{"formula": "LaAuOSe", "sg": "P2_1", "xc": "r²SCAN+rVV10", "distance to the next valence band [eV]": 0.01}
{"formula": "CaScO(AsO4)", "sg": "C2/c", "xc": "r²SCAN", "distance to the next valence band [eV]": 0.06}
{"formula": "C34H20", "sg": "C2", "xc": "r²SCAN+rVV10", "distance to the next valence band [eV]": 0.77}
{"formula": "Rb2SeBr6", "sg": "Fm-3m", "xc": "r²SCAN+rVV10", "distance to the next valence band [eV]": 0.00}
{"formula": "Ba2ZnSnS5", "sg": "Cmc2_1", "xc": "r²SCAN+rVV10", "distance to the next valence band [eV]": 0.01}
{"formula": "RbTiSeS2", "sg": "P-1", "xc": "r²SCAN+rVV10", "distance to the next valence band [eV]": 0.60}
{"formula": "M-YNbO4", "xc": "r²SCAN", "distance to the next valence band [eV]": 0.10}
{"formula": "Na3Dy2BiTe6", "sg": "C2/m", "xc": "r²SCAN+rVV10", "distance to the next valence band [eV]": 0.00}
{"formula": "C11H17Cl3O4", "sg": "P2_1", "xc": "r²SCAN+rVV10", "distance to the next valence band [eV]": 0.00}
{"formula": "CsBa2(N3)5", "sg": "Pnma", "xc": "r²SCAN", "distance to the next valence band [eV]": 0.00}
{"formula": "Ba3LaRhO6", "sg": "R-3c", "xc": "r²SCAN", "distance to the next valence band [eV]": 0.00}
{"formula": "C6H10N2O4", "sg": "Ibam", "xc": "r²SCAN+rVV10", "distance to the next valence band [eV]": 0.17}
{"formula": "CaCd4F10", "sg": "I4/mmm", "xc": "r²SCAN", "distance to the next valence band [eV]": 0.03}
{"formula": "K3Sc3TiS8", "sg": "R-3m", "xc": "r²SCAN", "distance to the next valence band [eV]": 0.00}
{"formula": "LiCa7Ge3H3", "sg": "Pnma", "xc": "r²SCAN", "distance to the next valence band [eV]": 0.00}
{"formula": "BaGePoO6", "sg": "P-6c2", "xc": "r²SCAN", "distance to the next valence band [eV]": 0.08}